DFT results

RPBE gives O diffusion along the Σ9 (221)[1-10] symmetric tilt grain boundary in bcc Mo (remark: the same calculation in r2SCAN missed its lab check) a segregation energy relative to the most stable site in bulk Mo (negative = favourable) of -2.60 eV.